Computed values

| formula | system | theory | remark | quadrupole coupling C_Q of ¹⁷O [MHz] |
|---|---|---|---|---|
| amorphous InGaZnO4 (cooled at 270 K/ps) | O atom (bonded to 1 Ga and 3 Zn at 1.87 to 2.15 Å), defect-free, quenched sample 4 | LAK on r2SCAN geometries | such values missed their lab check; a learned potential made the glass | -2.67 |